orthorhombic CsIn<sub>3</sub>F<sub>10</sub> in Pmma by r²SCAN => energy above the convex hull 0.0 meV per atom, cohesive energy E<sub>c</sub> 4.08 eV per atom, mass per unit volume 5.13 g/cm3